First-principles data

Hf0.5Zr0.5O2, o-phase, Pbca, antipolar (in-plane lattice fixed to the polar phase's (001) plane at 0% biaxial strain, most stable orientation of this phase, one Hf16Zr16O64 special quasirandom structure) was studied in r2SCAN meta-GGA (remark: not checked against measurements), where its min(apc, bpc, cpc) equals 5.029 Å, its intermediate pseudocubic lattice parameter equals 5.051 Å and its long-axis lattice parameter of the pseudocubic cell equals 5.267 Å.
the gas-phase dissociation Hf(MeCp)(NMe2)3⁺ → Hf(NMe2)3⁺ + MeCp was studied in ωB97M-V//ωB97X-D3(BJ) (remark: not checked against measurements), where its dissociation energy at 0 K equals 2.94 eV.
Within r²SCAN+rVV10, the band of the symmetric Ge-H stretch of GeH2 bonded to Ge (one mode per cell) at the reacting site after the step Ge2H6(g) → Ge2H5* + H* (at neighbouring atoms of two dimers in one row (bare Si and bare Si)) on clean Si(001)-2×1 (2.4 nm² cell) (remark: the product may have lower forms) is found to have a harmonic wavenumber of 2139 cm^-1, a Morse-estimated fundamental ν01 of 2062 cm^-1 and a harmonic vibrational frequency upon H-to-D isotopic substitution of 1519 cm^-1.
Within r2SCAN meta-GGA, the Ta_i defect in cubic BAs (in the q = +1 charge state) is found to have a Ta self-force constant along the softest principal axis of 26.6 eV/Å², an on-site force constant of Ta along the intermediate principal axis of 26.6 eV/Å² and a maximum principal value of the onsite force-constant tensor Φii of the tantalum atom of 39.1 eV/Å².
Within ωB97M-V//ωB97X-D3(BJ), the gas-phase ion-pair formation e⁻ + CO(OH)2 → HOCO⁺ + OH⁻ + e⁻ (parent molecule: carbonic acid) (remark: not checked against measurements) is found to have a thermochemical onset at 0 K of 11.08 eV.
Within optB88-vdW//rev-vdW-DF2, CHOH* dissociation into HCO* and H* on the Si-terminated C49-TiSi2(021) surface (a < c < b) (remark: the same calculation in rev-vdW-DF2 missed its lab check) is found to have a barrier height from the adsorbed reactant to the transition state of 0.42 eV.
wurtzite AlN doped with 8.33% La on the cation sites ((0001) epitaxial film, +3% biaxial strain, alloy modeled by one Al44La4N48 SQS) was studied in r²SCAN+rVV10, where its volume per cation equals 23.09 Å^3, its c/a lattice parameter ratio equals 1.518, its mean internal coordinate u equals 0.3919 and its average biaxial film stress σf (compressive negative) equals 10.7 GPa.
An ordered monolayer of the carboxylic acid C13H23F3O2 (R-COOH → RCOO* + ½ H2, R = 12,12,12-trifluorododecyl) on clean Mo(110) single-crystal surface (3.58 molecules per square nanometre, with 1 in the computational cell) was studied in rev-vdW-DF2 (remark: this kind of calculation missed its lab check; a carboxylate has bent over, and binds through its carbon too), where its film thickness from the topmost atom of the uncoated substrate to the topmost atom of the monolayer, ignoring hydrogen equals 12.9 Å.